Task: estimate the PBEsol result for MgHfH$_{3}$ (Cmcm, no. 63) (remark: doubtful: the k-mesh, or the interpolation on it, may be too coarse).
Answer: electronic density of states near the Fermi level (within about 0.2 eV) 0.241 states/eV per atom

In experiments on SrSe (Fm-3m), the band gap is 3.81 eV (NaCl type, single crystal, 2 K, indirect, X conduction band to Gamma valence band).
Q: What does GLLB-SC give for rocksalt SrSe (Fm-3m, no. 225)?
A: The calculated energy band gap is 4.45 eV.